Simulation summary

Compound; System; Theory; Remark; Core-level Al 2p3/2 binding energy (from the vacuum level of the adsorbate-free surface, calibrated to one measured line) [eV]
(0001)-oriented AlN with three-quarters of a monolayer of fluorine atoms, referenced to the topmost aluminum layer; "surface Al atom (bonded to F and 3 N; 1.7 Å below the adsorbate-free surface's top heavy atom; one of 2 alike) beside intact adsorbed MoO2Cl2, adsorbed at an areal density of 1.00/nm²"; HSE06 ΔSCF on r2SCAN+rVV10 geometries; "its lab check passed, but had no case like this; the slab has an unscreened polarization field; the slab's own field lowers the top's lines by roughly 0.55 eV against the substrate's; its calibration, in a metal, may not carry over; a bond of the surface opens"; 79.53